Sr3MoN4 (space group Pbca) / DFT (r2SCAN) / degree of elongation of the equilibrium particle shape 1.15 / flatness of the equilibrium crystal habit 1.137 / fractional area of the dominant set of symmetry-equivalent faces on the Wulff polyhedron 49 % / weighted surface energy of the Wulff shape 0.82 J/m² / nanoparticle formation energy (size 5 nm) -0.991 eV per atom / Wulff crystal sphericity 0.87
La₂O₂(O₂) (space group C2/m) / DFT (r2SCAN) / degree of elongation of the equilibrium particle shape 1.13 / flatness of the equilibrium crystal habit 1.01 / fractional area of the dominant set of symmetry-equivalent faces on the Wulff polyhedron 57 % / weighted surface energy of the Wulff shape 0.773 J/m² / nanoparticle formation energy (size 5 nm) -3.036 eV per atom / Wulff crystal sphericity 0.85
ordered AlSb₀.₅As₀.₅ (space group P4̄m2) / r2SCAN+rVV10 / degree of elongation of the equilibrium particle shape 1 / flatness of the equilibrium crystal habit 1.01 / fractional area of the dominant set of symmetry-equivalent faces on the Wulff polyhedron 64 % / weighted surface energy of the Wulff shape 0.82 J/m² / nanoparticle formation energy (size 5 nm) -0.212 eV per atom / Wulff crystal sphericity 0.92
Zr₂O (space group P312) / r2SCAN+rVV10 / degree of elongation of the equilibrium particle shape 1 / flatness of the equilibrium crystal habit 1.05 / fractional area of the dominant set of symmetry-equivalent faces on the Wulff polyhedron 37 % / weighted surface energy of the Wulff shape 2.012 J/m² / nanoparticle formation energy (size 5 nm) -1.753 eV per atom / Wulff crystal sphericity 0.95
triclinic BiTaO₄ / DFT (r2SCAN) / degree of elongation of the equilibrium particle shape 1.207 / flatness of the equilibrium crystal habit 1.04 / fractional area of the dominant set of symmetry-equivalent faces on the Wulff polyhedron 22 % / weighted surface energy of the Wulff shape 0.79 J/m² / nanoparticle formation energy (size 5 nm) -2.329 eV per atom / Wulff crystal sphericity 0.91
zircon-type TaBO₄ / DFT (r2SCAN) / degree of elongation of the equilibrium particle shape 1 / flatness of the equilibrium crystal habit 1.59 / weighted surface energy of the Wulff shape 1.014 J/m² / nanoparticle formation energy (size 5 nm) -2.846 eV per atom / Wulff crystal sphericity 0.83
Sc₃InO₂ (space group Pmmn) / DFT (r2SCAN) / degree of elongation of the equilibrium particle shape 1.2 / flatness of the equilibrium crystal habit 1.063 / fractional area of the dominant set of symmetry-equivalent faces on the Wulff polyhedron 34 % / weighted surface energy of the Wulff shape 1.09 J/m² / nanoparticle formation energy (size 5 nm) -2.139 eV per atom / Wulff crystal sphericity 0.93
CaBiO₂Cl (space group P2₁/m) / DFT (r2SCAN) / degree of elongation of the equilibrium particle shape 1.157 / flatness of the equilibrium crystal habit 1.8 / fractional area of the dominant set of symmetry-equivalent faces on the Wulff polyhedron 28 % / weighted surface energy of the Wulff shape 0.45 J/m² / nanoparticle formation energy (size 5 nm) -2.154 eV per atom / Wulff crystal sphericity 0.83